DFT results

| formula | case | theory | remark | thermodynamic charge-state transition energy (+1/0) measured from the valence band top of 4H-SiC [eV] |
|---|---|---|---|---|
| N on C's site with added H near the interface of SiO2 on 4H-SiC(11-20) | 2.4 Å into the 4H-SiC from interface 1 | r2SCAN | one site in one model; one charge is only metastable; the passivant doesn't stay bonded at the defect; the same calculation in HSE06 missed its lab check | -0.22 |